## rhombohedral Br₆GeNa₂Sr in R3, No. 146
PET-OMAD-S (machine-learned potential) results
bulk elastic modulus: 22 GPa

## HfRhNiCu in Pmmm, +0.8% biaxial strain in the (001) plane
r²SCAN results
maximum first-shell bond length around copper: 2.771 Å
strain perpendicular to the (001) plane: -0.817 %